formula; space group; case; theory; work function φ [eV]
AuCuSn8; C222; (010) surface, 17.6 Å film; PBE; 3.99
K2NiAs2; Cmcm; (100)-oriented surface, 9.6 Å thick layer; LDA; 3.16